As on Si's site next to As on Si's site in alpha-quartz SiO2 (space group P3221) (charge +1, spin 1/2, about C1 symmetry, nucleus: O with 1 Si at 1.66 Å and 1 As at 1.68 Å, 4.41 Å from the atom with the most spin) was studied in HSE06 (remark: this charge is never the stable one), where its Fermi contact hyperfine coupling a_iso of ¹⁷O equals -6.61 MHz, its A_dip(¹⁷O) (A∥ = A_iso + 2A_dip) equals -2.72 MHz, its eQV_zz/h at the ¹⁷O nucleus equals -8.41 MHz, its nuclear quadrupole coupling asymmetry η equals 0.43, its spin density integrated over the atom's Voronoi cell equals 0.014 electrons and its site-projected net spin of s character (PAW sphere) equals 0.001 electrons.

Within HSE06, a N_{i} center in beta-gallium(III) oxide (charge 0, spin 1/2, about C1 symmetry, nucleus: O with 3 Ga at 1.83 to 1.95 Å, 2.74 Å from the atom with the most spin) is found to have a Fermi contact hyperfine coupling a_iso of ¹⁷O of -8.37 MHz, an A_dip(¹⁷O) (A∥ = A_iso + 2A_dip) of -2.19 MHz, an eQV_zz/h at the ¹⁷O nucleus of 6.65 MHz, a nuclear quadrupole coupling asymmetry η of 0.08, a spin density integrated over the atom's Voronoi cell of 0.012 electrons and a site-projected net spin of s character (PAW sphere) of 0.001 electrons.